Calculated properties

| Crystal | System | Functional | Remark | Result |
|---|---|---|---|---|
| F-43m phase of GaP with O-for-P substitution at 6.25% of the P positions (doping level 1.5×10²¹ cm⁻³) | periodically repeated neutral dopants, lattice constants fixed at the undoped r2SCAN values, no SOC | LAK on r2SCAN geometries | not checked against measurements | electron–dopant scattering potential (rms matrix element × cell volume) for states 1.15 Å⁻¹ apart and 0.03 eV from the band edge 66 eV Å³ |
| Se-substituted InGaZnO₄ (R3m, 11.1% of the Ga sublattice, 1.4×10²¹ cm⁻³) | host crystal with unmixed Ga and Zn layers at its undoped r2SCAN lattice constants, regularly spaced neutral dopants on sites with mirror symmetry only, without spin-orbit effects | HSE06 on r2SCAN geometries | not checked against measurements; another form is close in energy, and other methods may prefer it | electron–dopant scattering potential (rms matrix element × cell volume) for states 0.73 Å⁻¹ apart and 1.51 eV from the band edge 100 eV Å³ |
| Si-substituted cubic SrTiO₃ (Pm-3m) ([Si] = 2.1×10²¹ cm⁻³, 12.5% of Ti sites) | periodically repeated neutral dopants, lattice constants fixed at the undoped r2SCAN values, no SOC | r²SCAN | not checked against measurements | electron–dopant scattering potential (rms matrix element × cell volume) for states 0.80 Å⁻¹ apart and 0.09 eV from the band edge 48 eV Å³ |
| In2O3 (Ia-3) with Mn on 3.12% of the In sites (9.5×10²⁰ cm⁻³) | periodic array of neutral dopants, site beside 6 O, at the undoped r2SCAN lattice, site symmetry 2, no spin-orbit coupling | LAK on r2SCAN geometries | not checked against measurements; another form is close in energy, and other methods may prefer it | electron–dopant scattering potential (rms matrix element × cell volume) for states 0.62 Å⁻¹ apart and 1.21 eV from the band edge 43 eV Å³ |
| cubic SrTiO₃ (Pm-3m) doped with La on 3.7% of the Sr sites (6.2×10²⁰ cm⁻³) | periodically repeated neutral dopants, lattice constants fixed at the undoped r2SCAN values, no SOC | TASK on r2SCAN geometries | not checked against measurements; forms that distort the whole host were lower | electron–dopant scattering potential (rms matrix element × cell volume) for states 0.54 Å⁻¹ apart and 0.04 eV from the band edge 2 eV Å³ |
| Si:O (Fd-3m, [O] = 7.7×10²⁰ cm⁻³, 1.56% of Si sites) | ordered uncharged dopants of point symmetry mm2, r2SCAN-optimized lattice of the undoped material, spin-orbit effects ignored | HSE06 on r2SCAN geometries | not checked against measurements | electron–dopant scattering potential (rms matrix element × cell volume) for states 0.58 Å⁻¹ apart and 0.04 eV from the band edge 28 eV Å³ |
| Pmc21 MgZnO₂ doped with 1.3×10^21 cm^-3 Hf on Mg sites (6.25% substitution) | periodically doped ordered alloy, neutral impurities, r2SCAN cell parameters from before doping, excluding SOC | LAK on r2SCAN geometries | not checked against measurements | electron–dopant scattering potential (rms matrix element × cell volume) for states 0.74 Å⁻¹ apart and 1.26 eV from the band edge 59 eV Å³ |
| GaAlAs₂ (P-4m2) with a substitutional Si concentration of 6.8×10²⁰/cm³ (6.25% of Ga lattice sites) | periodically doped ordered alloy, neutral impurities, r2SCAN cell parameters from before doping, excluding SOC | LAK on r2SCAN geometries | not checked against measurements | electron–dopant scattering potential (rms matrix element × cell volume) for states 1.11 Å⁻¹ apart and 0.00 eV from the band edge 100 eV Å³ |
| hexagonal 2H-MoTe₂ (P63/mmc) with Mo sites 4.17% occupied by W (5.4×10²⁰ dopants/cm³) | bulk layered host at its undoped r2SCAN+rVV10 lattice constants, regularly spaced neutral dopants, without spin-orbit effects | r2SCAN on r2SCAN+rVV10 geometries | not checked against measurements | electron–dopant scattering potential (rms matrix element × cell volume) for states 0.59 Å⁻¹ apart and 0.02 eV from the band edge 4 eV Å³ |
| SnO2 (P42/mnm) with P on 2.08% of the Sn sites (5.7×10²⁰ cm⁻³) | periodic array of neutral dopants, at the undoped r2SCAN lattice, no spin-orbit coupling | TASK on r2SCAN geometries | not checked against measurements | electron–dopant scattering potential (rms matrix element × cell volume) for states 0.57 Å⁻¹ apart and 1.07 eV from the band edge 38 eV Å³ |
| Br-substituted InGaZnO₄ (R3m, 2.78% of the O sublattice, 1.4×10²¹ cm⁻³) | Ga and Zn in different layers, q = 0 dopant with periodic images, nearest neighbors 1 Ga and 3 Zn, r2SCAN lattice of the undoped host, site point group m, no SOC | TASK on r2SCAN geometries | not checked against measurements | electron–dopant scattering potential (rms matrix element × cell volume) for states 0.73 Å⁻¹ apart and 1.51 eV from the band edge 33 eV Å³ |
| Ta-substituted cubic SrTiO₃ (Pm-3m) ([Ta] = 1.0×10²¹ cm⁻³, 6.25% of Ti sites) | periodically repeated neutral dopants, lattice constants fixed at the undoped r2SCAN values, no SOC | HSE06 on r2SCAN geometries | not checked against measurements; forms that distort the whole host were lower | electron–dopant scattering potential (rms matrix element × cell volume) for states 0.80 Å⁻¹ apart and 0.09 eV from the band edge 8 eV Å³ |
| β-Ga2O3 (C2/m) with B on 1.67% of the Ga sites (6.3×10²⁰ cm⁻³) | periodic array of neutral dopants, site beside 4 O, at the undoped r2SCAN lattice, site symmetry m, no spin-orbit coupling | TASK on r2SCAN geometries | not checked against measurements; another form is close in energy, and other methods may prefer it | electron–dopant scattering potential (rms matrix element × cell volume) for states 0.56 Å⁻¹ apart and 0.92 eV from the band edge 71 eV Å³ |
| Ge-substituted diamond (Fd-3m, Ge/(Ge+C) = 1.56%, Ge content 2.8×10²¹ cm⁻³) | periodically repeated neutral dopants, lattice constants fixed at the undoped r2SCAN values, no SOC | HSE06 on r2SCAN geometries | not checked against measurements | electron–dopant scattering potential (rms matrix element × cell volume) for states 0.88 Å⁻¹ apart and 0.00 eV from the band edge 19 eV Å³ |
| MgZnO2 (Pmc21) with Al on 6.25% of the Mg sites (1.3×10²¹ cm⁻³) | ordered alloy, periodic array of neutral dopants, at the undoped r2SCAN lattice, no spin-orbit coupling | r²SCAN | not checked against measurements | electron–dopant scattering potential (rms matrix element × cell volume) for states 0.74 Å⁻¹ apart and 1.26 eV from the band edge 27 eV Å³ |
| 2H-MoTe2 (P63/mmc) with Br on 1.56% of the Te sites (4.1×10²⁰ cm⁻³) | bulk layered crystal, periodic array of neutral dopants, at the undoped r2SCAN+rVV10 lattice, site symmetry 3m, no spin-orbit coupling | LAK on r2SCAN+rVV10 geometries | not checked against measurements; another form is close in energy, and other methods may prefer it | electron–dopant scattering potential (rms matrix element × cell volume) for states 0.89 Å⁻¹ apart and 0.05 eV from the band edge 42 eV Å³ |
| anatase TiO2 (I41/amd) with Ta on 3.12% of the Ti sites (9.1×10²⁰ cm⁻³) | periodic array of neutral dopants, at the undoped r2SCAN lattice, no spin-orbit coupling | r²SCAN | not checked against measurements | electron–dopant scattering potential (rms matrix element × cell volume) for states 0.66 Å⁻¹ apart and 0.12 eV from the band edge 4 eV Å³ |
| Si₃Ge (P-4m2) with a substitutional Sn concentration of 3.8×10²⁰/cm³ (1.04% of Si lattice sites) | ordered alloy, neutral dopants (periodic supercell), site neighbored by 2 Si and 2 Ge, pristine r2SCAN lattice, site symmetry mm2, spin-orbit coupling excluded | LAK on r2SCAN geometries | not checked against measurements; another form is close in energy, and other methods may prefer it | electron–dopant scattering potential (rms matrix element × cell volume) for states 0.57 Å⁻¹ apart and 0.21 eV from the band edge 18 eV Å³ |
| Sn-doped GaSb (F-43m, 2.7×10²⁰ cm⁻³, 1.56% of Ga sites substituted) | periodic doping, neutral charge state, lattice vectors held at pristine r2SCAN+rVV10 values, SOC off | r²SCAN | not checked against measurements | electron–dopant scattering potential (rms matrix element × cell volume) for states 0.89 Å⁻¹ apart and 0.18 eV from the band edge 53 eV Å³ |
| heavily phosphorus-doped Si₃Ge (P-4m2, doping concentration 1.9 × 10²⁰ cm⁻³, 0.521% of the Si sublattice) | ordered alloy, neutral dopants repeated periodically, site with 4 Si neighbors, r2SCAN lattice constants of the undoped host, site symmetry -42m, SOC neglected | LAK on r2SCAN geometries | not checked against measurements; another form is close in energy, and other methods may prefer it | electron–dopant scattering potential (rms matrix element × cell volume) for states 0.40 Å⁻¹ apart and 0.20 eV from the band edge 24 eV Å³ |
| In₂O₃ (cubic, Ia-3) with a substitutional H content of 4.8×10²⁰/cm³ (1.04% of O lattice sites) | periodically repeated neutral dopants, lattice constants fixed at the undoped r2SCAN values, no SOC | LAK on r2SCAN geometries | not checked against measurements | electron–dopant scattering potential (rms matrix element × cell volume) for states 0.54 Å⁻¹ apart and 0.99 eV from the band edge 150 eV Å³ |